Calculated properties

Compound  System  Functional  Remark  Initial-state ΔBE(O 1s) vs. the O mean in the defect-free film [eV]  Initial-state contribution to the O 1s binding energy shift, referenced to the same atom with no defect present [eV]
low-density non-crystalline InGaZnO4 (mass density 5.53 g/cm³)  O atom (bonded to 2 In and 1 Ga; 2.63 Å from the defect) at interstitial H (charge -1; as a hydroxyl; nearest metals Zn at 2.4 Å, Zn at 2.5 Å, Zn at 2.6 Å, In at 3.3 Å and Ga at 3.4 Å)  DFT (r2SCAN)  not checked against measurements; a learned potential made the glass; it may ionize in a larger cell; metals trap two of the electrons, and in HSE06 such forms are almost never as stable as charge +1; includes a lasting rearrangement of the glass; without the cell's charged background, about 0.2 eV higher per unit of positive charge; with the core hole its sign may differ  0.36  -0.44